Simulation summary

Q: What does HSE06 give for gallium substituting for hafnium near the interface of amorphous HfO₂ on amorphous In₃GaZn₂O₈ (8-coordinated site (all O) in amorphous HfO₂, 1.9 Å away from interface 1) (remark: one site in one model; includes a wider rearrangement of the stack; involves a charge at which the stack's own anions bond to each other; not converged with the cell's size; this method missed its lab check)?
A: The +1/-1 CTL referenced to the VBM of amorphous In₃GaZn₂O₈ is 1.38 eV, the trap depth below the conduction band of amorphous In₃GaZn₂O₈, +1/-1 transition is 0.89 eV, the +1/-1 CTL referenced to the VBM of amorphous HfO₂ is 1.81 eV and the trap depth below the conduction band of amorphous HfO₂, +1/-1 transition is 3.74 eV.

Task: estimate the HISS result for an O-vacancy complex with 2 N in place of 2 neighboring O, near the interface between amorphous Al₂O₃ and the amorphous In₃GaZn₂O₈ beneath it (0.4 angstroms inside the In₃GaZn₂O₈ (amorphous) from interface 1) (remark: one site in one model; a metastable level in HSE06; involves a charge at which two N have bonded as N2 or its anion; includes a wider rearrangement of the stack; a broken-symmetry spin state; the same calculation in HSE06 missed its lab check).
Answer: +3/+2 CTL referenced to the VBM of amorphous In₃GaZn₂O₈ 2.19 eV